Simulation summary

shorted capacitor of tetragonal (P4mm) PbTiO3 (001) on SrO-ended SrRuO3(001) and under SrO-ended SrVO3(001), 17 cation planes thick, ending in TiO2, cubic perovskite SrRuO3 and cubic perovskite SrVO3 strained to fit the film, abrupt single-domain model, polarized away from the top interface, planes counted from the interface that the polarization points away from; r2SCAN+rVV10 (remark: not checked against measurements); average Bader charge of the cations in cation plane 13: 2.31 e; average Bader charge of the cations in cation plane 14: 1.43 e; average Bader charge of the cations in cation plane 15: 2.31 e; average Bader charge of the cations in cation plane 16: 1.43 e; average Bader charge of the cations in cation plane 17: 2.28 e